First-principles data

Within r²SCAN, a Ga atom (neighbours O at 1.82, 1.83, 1.87 and 1.88 Å; nearest metal Ga at 2.99 Å; 4.13 Å from the defect) at an O vacancy with one H 3.0 Å away (charge 0; as H on metal; the missing O was bonded to 3 Ga; the metals nearest to the vacant site are Ga at 1.2 Å, Ga at 1.8 Å, Ga at 2.5 Å, Ga at 3.1 Å and Ga at 3.2 Å) in amorphous Ga2O3 (remark: not checked against measurements; a learned potential made the glass; this method's Ga and In couplings were 30 to 70% too small in two measured radicals; the isotropic part lacks core polarization; this form is never the stable one in HSE06) is found to have an isotropic hyperfine parameter for ⁶⁹Ga of 43.9 MHz, a gallium-69 principal hyperfine value of least magnitude of 41.9 MHz, a principal ⁶⁹Ga HFCC (middle in magnitude) of 42.7 MHz and a principal ⁶⁹Ga hyperfine coupling constant of largest magnitude of 47.0 MHz.

Within HSE06 on r2SCAN geometries, a Ga atom (neighbours O at 1.89, 1.91 and 1.91 Å; nearest metal Zn at 2.97 Å; 2.06 Å from the defect) with the most spin in its sphere at an O vacancy holding one H (charge 0; as H on metal; the missing O was bonded to 3 Ga; nearest metals Ga at 2.0 Å, Ga at 2.0 Å, Ga at 2.1 Å, Ga at 3.2 Å and Ga at 3.4 Å) in amorphous gallium zinc oxide with an atomic Ga:Zn ratio of 5:1 (remark: not checked against measurements; a learned potential made the glass; it may ionize in a larger cell; this method's Ga and In couplings were 30 to 70% too small in two measured radicals; the isotropic part lacks core polarization; this form is never the stable one in HSE06) is found to have an isotropic hyperfine parameter for ⁶⁹Ga of 4414 MHz, a gallium-69 principal hyperfine value of least magnitude of 4348 MHz, a principal ⁶⁹Ga HFCC (middle in magnitude) of 4350 MHz and a principal ⁶⁹Ga hyperfine coupling constant of largest magnitude of 4544 MHz.

Within r²SCAN, a Ga atom (neighbours O at 1.83, 1.86, 1.88 and 1.89 Å; nearest metal Ga at 2.71 Å; 2.32 Å from the defect) at an O vacancy holding one H (charge 0; as H on metal; the missing O was bonded to 3 Ga; nearest metals Ga at 1.7 Å, Ga at 1.9 Å, Ga at 2.3 Å, Zn at 3.4 Å and Zn at 3.7 Å) in amorphous gallium zinc oxide with an atomic Ga:Zn ratio of 1:2 (remark: not checked against measurements; a learned potential made the glass; it may ionize in a larger cell; this method's Ga and In couplings were 30 to 70% too small in two measured radicals; the isotropic part lacks core polarization; this form is never the stable one in HSE06) is found to have an isotropic hyperfine parameter for ⁶⁹Ga of 119 MHz, a gallium-69 principal hyperfine value of least magnitude of 114 MHz, a principal ⁶⁹Ga HFCC (middle in magnitude) of 115 MHz and a principal ⁶⁹Ga hyperfine coupling constant of largest magnitude of 129 MHz.